formula; space group; system; method; result; experimental value
In2GaN3; Pm; +1.2% uniaxial strain along [010]; PET-OMat-S (machine-learned potential); volume per atom 14.6 Å³/atom; -
cubic SrF2; Fm-3m; +1.6% biaxial strain in the (110) plane; DFT (PBEsol); electron effective mass 0.51 m₀; -
K2WAgBr6; Fm-3m; at 1 GPa; vdW-DF-C09; electronic density of states near the Fermi level (within about 0.2 eV) 1.122 states/eV per atom; -
Ge2SeS; P4/mmm; -; PET-OMat-S (machine-learned potential); "c44 20.89 GPa; Voigt-Reuss-Hill Poisson ratio ν_VRH 0.285; longitudinal sound speed in the polycrystalline material 4.806 km s⁻¹; speed of sound (shear waves, polycrystal) 2.634 km s⁻¹; Debye temperature from elastic constants 314.3 K"; -
MnS; R-3m; -0.8% uniaxial strain along [0001]; DFT (PBE); "lattice parameter a 3.651 Å; unit cell dimension c 8.750 Å; ρ_calc 4.291 g/cm^3; avg. NN distance r_NN 2.563 Å; shortest Mn–neighbor distance in the first coordination shell 2.563 Å; longest Mn bond length in the first coordination shell 2.563 Å"; unstrained MnS (cubic): density 3.99 g/cm³ (298 K)
cubic BaTiO3; -; -; DFT (PBE); "Voigt-Reuss-Hill Poisson ratio ν_VRH 0.224; longitudinal sound speed in the polycrystalline material 7.241 km s⁻¹; speed of sound (shear waves, polycrystal) 4.318 km s⁻¹; Debye temperature from elastic constants 604.3 K"; BaTiO3 (P4mm): Poisson's ratio 0.3 (ceramic, poled, 5.55 g/cm3), longitudinal speed of sound 5.64 km/s, transverse speed of sound 3160 m/s (298 K, poled ceramic, constant D (piezoelectrically stiffened))
PbHgS2; P3m1; -; PET-OMat-S (machine-learned potential); formation energy from the elements -0.24 eV per atom; -
GeO; Cmce; -; rVV10; volume per atom 15.6 Å³/atom; -